Calculated properties

Compound  Case  Method  Remark  Initial-state O 1s binding-energy shift (relative to its element's mean in the defect-free film) [eV]  Initial-state O 1s binding-energy shift (relative to the same atom without the defect) [eV]
low-density a-InGaZnO4 model with ρ = 5.53 g·cm⁻³  O atom (bonded to 2 Ga and 1 Zn; 2.48 Å from the defect) at an O vacancy holding one H (charge +1; as H on metal; the missing O was bonded to 3 Ga and 1 Zn; nearest metals Ga at 2.1 Å, Zn at 2.2 Å, Ga at 2.4 Å, Ga at 2.5 Å and Ga at 3.1 Å)  r2SCAN meta-GGA  not checked against measurements; a learned potential made the glass; the structure isn't a minimum in HSE06; without the cell's charged background, about 0.2 eV higher per unit of positive charge; with the core hole its sign may differ  0.32  0.50